DFT results

Q: What does DD-RSH-CAM give for Ti on Si's site in 4H-SiC (P63mc) (on the 2a site with 4 C neighbours at a mean 1.88 Å)?
A: The distance between Ti and its nearest neighbor C in the 0 charge state is 1.99 Å, the displacement of Ti from the lattice site in charge state 0 is 0.05 Å, the distance between Ti and its nearest neighbor C in the -1 charge state is 2.05 Å and the displacement of Ti from the lattice site in charge state -1 is 0.08 Å.